Simulation summary

one Na atom on free-standing monolayer 1T-PtS2 with two S vacancies, one in each face and as close as they can be by r²SCAN+rVV10 (remark: this method missed its lab check; the empty opening is metastable) → binding energy at the most stable site, relative to the free atom (positive = bound) 2.92 eV, transition-state energy for penetration relative to the free atom -0.38 eV, energy of the Na atom at its global minimum site, bulk Na as reference -1.79 eV, transition-state energy for passing through the sheet, relative to bulk Na 0.75 eV, energy at the most stable site relative to an adatom on the pristine sheet -1.01 eV, saddle-point energy for permeation through the sheet, relative to an adatom on the pristine sheet 1.53 eV
amorphous InGaZnO4 of low density (4.75 g/cm³), O atom (bonded to 1 In, 1 Ga and 1 Zn; 3.30 Å from the defect) at interstitial H (charge -1; as H on metal; nearest metals In at 1.8 Å, Ga at 2.7 Å, Zn at 2.8 Å, Ga at 3.1 Å and In at 3.3 Å) by r2SCAN (remark: not checked against measurements; a learned potential made the glass; usually not the lowest form at this charge; without the cell's charged background, about 0.2 eV higher per unit of positive charge; with the core hole its sign may differ) → O 1s binding energy shift in the initial-state approximation, relative to the O mean in the pristine film 0.17 eV, O 1s BE shift (initial state only, same atom, defective minus pristine) 0.02 eV
reaction dmap* + CH3OH* → Hdmap* + CH3O* on Ni(111), Hdmap: 1-dimethylamino-2-propanol, dmap: 1-dimethylamino-2-propoxide by optB88-vdW//rev-vdW-DF2 (remark: the same calculation in rev-vdW-DF2 missed its lab check) → ETS − EIS, with the reactants adsorbed separately as the initial state 0.43 eV
Si(100)-p(2×2) (clean, buckled dimers), Co atom (bonded to 3 C and N, and to Si of the surface) of intact adsorbed Co(CO)3(NO), adsorption density 0.85 nm⁻² by HSE06 ΔSCF on r²SCAN+rVV10 geometries (remark: its lab check passed, but had no case like this; its calibration, in a metal, may not carry over; less sure for a transition metal in a compound) → BE(Co 2p3/2) relative to E_vac of the surface prior to adsorption (single-line experimental calibration) 785.35 eV
t-HfO2 (P42/nmc), coherent with the (101) plane of the polar phase at +2% biaxial strain, in its own most stable orientation by r²SCAN+rVV10 (remark: the tetragonal cell is distorted, and is tetragonal only on average) → volume/cation 33.37 Å3, mean in-plane stress (tensile positive) 1.0 GPa
formation of [Fe(C2H2N3)(H2O)5]⁺ from [Fe(H2O)6]²⁺ and C2H2N3⁻ with release of H2O in aqueous solution, ligand, in any protonation state: 1,2,4-triazole by PBE0-D3(BJ)/SMD//B3LYP-D4 with no outer waters (remark: the same calculation in ωB97M-V/SMD missed its lab check; the method's mean absolute error on like measurements is 8.8 log units) → log10 of the association constant at 25 °C 9.4
clean copper (111) surface, ordered monolayer of the phosphonic acid C18H39O3P (R-PO(OH)2 → RPO3H* + ½ H2, R = octadecyl) by optB88-vdW on rev-vdW-DF2 geometries (remark: this kind of calculation missed its lab check) → surface density that minimises the energy per adsorbed molecule (3.64, 4.55 and 5.21 compared) 5.21 molecules/nm²
monoclinic P21/c HfO2 with uncompensated V_O on 1.56% of the O sites, Hf32O63 cell, energetically most favorable orientation of this phase when held to the polar phase's (111) plane at 0% equibiaxial strain by r²SCAN+rVV10 (remark: not checked against measurements; the monoclinic phase is strongly distorted) → average clamped static dielectric constant 23.7, εzz(0) at fixed strain, z along the film normal, long axis ≈55° and twofold axis ≈55° from z, z within its acute angle 19.7, direction-averaged optical permittivity 4.70, ε_min^S (static, smallest principal value) 15.0, intermediate principal low-frequency dielectric constant at constant strain, ionic plus electronic 21.8, largest principal static dielectric constant at fixed strain 34.3
alpha-cristobalite SiO2 (101) surface carrying 4.9 × 10¹⁴ OCH3/cm², band of the antisymmetric C-H stretch of CH3 bonded to O (16 modes per cell), 1.6 nm² surface cell by rev-vdW-DF2 (remark: not checked against measurements) → IR intensity per cell from the dynamic dipole normal to the surface 78 km/mol
gaseous TiCp(NMe2)⁻, quartet, anion of: (cyclopentadienyl)(dimethylamido)titanium by ωB97M-V//ωB97X-D3(BJ) (remark: the doublet is spin-contaminated, so the true gap may differ much; a ground state's spin is unsure; more diffuse functions might bind the anion more) → electronic energy of the S = 1/2 state relative to the S = 3/2 state -0.03 eV
H2O on amorphous Si3N4 with fluorine at 4.3 per nm² and NH at 4.3 per nm², 0.86 intact molecules per nm² by RPA@PBEsol//r²SCAN+rVV10 (remark: not checked against measurements; one small patch, and a learned potential made the glass; the surface is metastable, as it has a lower form; at best metastable, as a reacted form is lower in r2SCAN+rVV10) → adsorption energy (negative if bound) -0.47 eV
gaseous Ru(allyl)2(cod), name: bis(allyl)(1,5-cyclooctadiene)ruthenium by ωB97M-V//ωB97X-D3(BJ) (remark: not checked against measurements) → vertical IP 7.49 eV, first adiabatic ionization energy 6.80 eV
4H-SiC (P63mc), Au on C's site, 4H polytype, hexagonal (h) C site, charge +3 by PBEsol (remark: from a small supercell, whose images affect the defect strongly) → shortest Au–Si distance around Au (×3) 2.29 Å, stretching force constant between gold and each of its 3 nearest silicon atoms 11.7 eV/Å², Au–Si distance (4th nearest Si atom) 2.31 Å, Au–Si stretching force constant for the 4th nearest Si atom 10.8 eV/Å²
bare TiN(100), tetrakis(dimethylamido)molybdenum adsorbed on a full inhibitor layer of acetic acid (bound by AcOH → C2H3O2* + ½ H2; 5.6 per nm²), less one molecule per cell,, 1.78 nm² cell by r²SCAN+rVV10 (remark: not checked against measurements; its electronic state is in doubt) → adsorption energy of the intact molecule, negative when bound -1.06 eV
alpha-gallia, antimony substituting for gallium (SbGa) by DD-RSH-CAM (remark: the host's gap may be too wide) → transition level (0/2+) above Ev 4.89 eV, transition level (0/2+) below Ec 1.01 eV
gas-phase silylation reaction NiCl2 + SiH4 → Ni(SiH3)Cl + HCl by ωB97X-D3(BJ) → entropy change from separated reactants to the triplet-path TS at 298 K and 1 bar -107.0 J/(mol K), vibrational zero-point energy of the triplet transition state relative to that of the isolated reactants -5.4 kJ/mol
(001) silicon with HfO2 over an interlayer of SiO2, Si dangling bond (backed by two Si and one O) with added OH (charge 0; 0.2 Å into the amorphous SiO2 from the Si/SiO2 interface at the channel's upper face; nearest its centre are O at 0.5 Å, H at 1.0 Å and Si at 1.3 Å) in a stack by PBEsol on HSE06 geometries (remark: atoms' shifts narrowly missed their lab check; one small model of the interface) → initial-state Si 2p BE with the defect minus that without it, for one atom 4.8 Å from the defect center -0.03 eV
rhombohedral Ag2Sr3 (#148), r2SCAN-optimized geometry by HSE06 + Boltzmann transport with a constant mean free path (remark: not checked against measurements) → transverse orbital magnetoresistance Δρ/ρ at Bλ = 100 T nm (averaged over three axes) 6.9 %, transverse orbital magnetoresistance Δρ/ρ at Bλ = 1000 T nm (averaged over three axes) 110 %, ordinary (orbital) longitudinal magnetoresistance averaged over three axes at a field–mean-free-path product of 100 T nm 4.0 %, ordinary (orbital) longitudinal magnetoresistance averaged over three axes at a field–mean-free-path product of 1000 T nm 47 %
wurtzite AlN (P63mc), N on Al's site, charge +2, atom: N with 4 N at 1.57 to 1.58 Å, part of the defect by PBEsol ΔSCF on r²SCAN geometries (remark: such values missed their lab check) → N 1s core-level shift relative to the perfect crystal 8.41 eV
bare Mo(110) surface, surface Mo atom (bonded to 10 Mo, and to B of the adsorbate; level with the adsorbate-free surface's top heavy atom) beside the adsorbed product of the step BCl3 → BCl2* + Cl*, adsorption density 0.89 nm⁻² by r²SCAN on r²SCAN+rVV10 geometries (remark: the product may have lower forms) → Q_Bader of Mo (ground state) 0.12 e, q_Bader(Mo) with the core hole (hole charge included) -0.36 e
amorphous indium zinc oxide with an atomic In:Zn ratio of 1:3, O atom (bonded to 2 In and 2 Zn at 2.08 to 2.12 Å), sample 2, generated by quenching, no defect introduced by LAK on r²SCAN geometries (remark: such values missed their lab check; a learned potential made the glass) → ¹⁷O QCC (C_Q) 3.22 MHz
the reaction CH2NH* → CH2* + NH* on Co/Si-terminated CoSi(100) by optB88-vdW//rev-vdW-DF2 (remark: the same calculation in rev-vdW-DF2 missed its lab check) → activation barrier relative to the adsorbed reactant 1.38 eV, transition-state energy referenced to the vapour-phase reactant -0.54 eV
H interstitial near the nitrided SiO2/4H-SiC interface on the polar faces, 4.9 Å into the 4H-SiC from interface 1, the Si face, (0001), of 4H-SiC against nitrided SiO2, bonded to 1 C + 1 Si at charge +1, bonded to 2 Si at charge -1 by HSE06 (remark: one site in one model; shallow levels aren't counted; its depth differs with its charge) → stable charge state in the p-type limit (EF at the top of the 4H-SiC valence band) 1 e, equilibrium defect charge with EF aligned to the bottom of the conduction band of 4H-SiC -1 e
Janus MoSSe homobilayer with atomic sequence Se-Mo-S-S-Mo-Se and stacking sequence AbA BcB from bottom to top, stacking written from the bottom layer up, anion sites capitalized, field-effect doping with two symmetric gates, 300 K electronic temperature, no relaxation upon doping by LDA (remark: not checked against measurements; rough if the carriers fill a light pocket) → electron chemical potential referenced to the valence band maximum (VBM) at a hole density p2D = 3×10¹³ cm⁻² -93 meV, electron chemical potential referenced to the valence band maximum (VBM) at a hole density p2D = 1×10¹³ cm⁻² -21 meV, electron chemical potential referenced to the valence band maximum (VBM) at a hole density p2D = 0.3×10¹³ cm⁻² 22 meV, Fermi level position with respect to the CBM for 0.3×10¹³ electrons/cm² -73 meV, Fermi level position with respect to the CBM for 1×10¹³ electrons/cm² -40 meV, Fermi level position with respect to the CBM for 3×10¹³ electrons/cm² -6 meV
amorphous In-Ga-Zn oxide (In:Ga:Zn = 3:1:2), O atom (bonded to 3 In and 1 Zn; 3.23 Å from the defect) at an O vacancy holding one H (charge -1; as H on metal; the missing O was bonded to 3 In; nearest metals In at 1.5 Å, In at 2.2 Å, Ga at 2.5 Å, In at 2.7 Å and In at 3.5 Å) by r2SCAN (remark: such values missed their lab check; a learned potential made the glass; it may ionize in a larger cell; metals trap two of the electrons, and in HSE06 such forms are almost never as stable as charge +1; includes a lasting rearrangement of the glass) → ¹⁷O QCC (C_Q) 2.42 MHz, EFG asymmetry parameter η 0.81
pristine Ru(0001), tetrakis(tert-butoxo)hafnium adsorbed on a full inhibitor layer of pyridine (bound by pyridine → pyridine*; 2.5 per nm²), less one molecule per cell,, surface cell area 1.57 nm² by r²SCAN+rVV10 → smallest separation between an Hf atom of the molecule and an N atom of an inhibitor 2.48 Å, height of the precursor's Hf relative to the undisturbed layer's topmost non-H atom 2.1 Å, Bader net charge of the adsorbate -0.04 e
Ir growth on Ir(111) by thermal ALD with (MeCp)Ir(chd)–O3–H2 cycles, doses: 10 Pa for 2 s then 100 Pa for 10 s then 100 Pa for 10 s, with 5 s purges, chd: 1,3-cyclohexadiene by a mean-field microkinetic model on optB88-vdW//rev-vdW-DF2 (worse than guessing on published processes) (remark: this model missed its lab check; the model has no sink for the precursor's carbon, so any that stays limits growth; no growth of Ir; that may be false, as this functional puts deposition too far uphill; the outcome rests on a by-product's vapour pressure, which is very unsure) → net Ir GPC at 400 °C 0.080 atoms/nm²
reaction Hacac* → acac* + H* on Al/Rh-terminated RhAl(110), Hacac: acetylacetone (enol), acac: acetylacetonate by optB88-vdW//rev-vdW-DF2 (remark: the same calculation in rev-vdW-DF2 missed its lab check) → activation barrier relative to the adsorbed reactant 0.45 eV, transition-state energy referenced to the vapour-phase reactant -0.77 eV
zincblende aluminium arsenide (#216), magnesium substituting for aluminum (MgAl), N_defect = 1e20 cm^-3, charge state -1, free-carrier scattering omitted by r²SCAN + T-matrix and Boltzmann transport (remark: this method missed its lab check on dopants that give free carriers; the defect's scattering is probably a little low) → lattice thermal conductivity (T = 300 K, boundary mean free path Λb = 20 nm) 7.72 W/(m K), lattice thermal conductivity (T = 300 K, boundary mean free path Λb = 100 nm) 18.0 W/(m K), lattice thermal conductivity (T = 300 K, boundary mean free path Λb = 1000 nm) 36.8 W/(m K)
[Ru(C2O4)(H2O)4]⁺ dissolved in water, octahedral, doublet, ligand bound by 2 carboxyl O; ligand, in any protonation state: oxalate by ωB97M-V/SMD//B3LYP-D4 with no outer waters → Ru charge in Knizia's intrinsic atomic orbital scheme 1.41 e, intrinsic atomic orbital charge on the oxalate ligand -1.31 e, mean q_IAO per H₂O ligand 0.23 e, net atomic charge of the most positive H from IAO population analysis 0.454 e, Nα − Nβ on Ru 0.94
cubic indium sesquioxide, sodium interstitial (Na_i), ground-state configuration along the migration path by HSE06 (remark: a rival form or path lies close; not checked against measurements) → lowest principal value of the defect elastic dipole, q = +1, Fermi energy at the valence-band maximum (expansion positive) 8.4 eV, intermediate principal value of the force dipole tensor (elastic dipole, positive for dilation of the crystal) in the +1 charge state, EF at the valence band top 8.4 eV, maximum principal elastic dipole, charge +1, EF − E_VBM = 0 (positive for expansion) 8.7 eV
zincblende gallium(III) arsenide, native gallium interstitial (Ga_i), charge +1, atom: Ga with 4 Ga at 2.64 Å and 6 As at 2.88 Å, part of the defect by r²SCAN ΔSCF (remark: such values missed their lab check, which had only other elements; one k-point can split like atoms by about 0.3 eV) → Ga 2p core-level shift relative to the perfect crystal 0.10 eV, Ga 2p initial-state CLS vs. defect-free bulk 0.10 eV, final-state relaxation contribution to the Ga 2p BE shift from the perfect-lattice value 0.00 eV